Computed values

## (11-20)-oriented Fe8Al3 surface (space group #166)
r2SCAN results
E_vac − E_F: 4.72 eV

## YNb2O6 (space group C2/m), (20-1) surface
r²SCAN+rVV10 results
E_vac − E_F: 3.59 eV

## (21-31)-oriented Bi6SnO12 surface (space group #148)
r2SCAN results
E_vac − E_F: 5.44 eV

## (001)-oriented BiIn3Te2 surface (space group #139)
r²SCAN+rVV10 results
E_vac − E_F: 4.34 eV

## (01-18)-oriented Y4NiS3 surface (space group #166), spin-paired calculation
LDA results
E_vac − E_F: 3.11 eV

## YGa3 (space group P63/mmc), (0001) surface
r2SCAN results
E_vac − E_F: 3.92 eV

## (110)-oriented L21 Co2MnGe surface
r2SCAN results
E_vac − E_F: 4.63 eV

## (103)-oriented MnCoGa2 surface (space group #123)
r2SCAN results
E_vac − E_F: 4.41 eV

## (213)-oriented tetragonal diplatinum silicide surface
PBEsol results
E_vac − E_F: 5.19 eV
lab value: Pt2Si (I4/mmm): work function 5.6 eV (approximate mid-value of reported values)

## (101)-oriented Sc5O7 surface (space group #12)
r2SCAN results
E_vac − E_F: 2.69 eV

## (001)-oriented PaSc2Fe surface (space group #63), spin-paired calculation
r2SCAN results
E_vac − E_F: 3.18 eV

## (010)-oriented Sc6Ni2Pd surface (space group #71), spin-paired calculation
r2SCAN results
E_vac − E_F: 2.94 eV

## (10-11)-oriented Mn3Ge2 surface (space group #166)
r2SCAN results
E_vac − E_F: 4.30 eV

## (010)-oriented Y3Rh surface (space group #62)
r2SCAN results
E_vac − E_F: 2.86 eV

## (30-31)-oriented TbPd2Cu3 surface (space group #191)
r2SCAN results
E_vac − E_F: 3.92 eV

## TlFe2Cl6 (space group P-31m), (10-11) surface
r2SCAN results
E_vac − E_F: 5.92 eV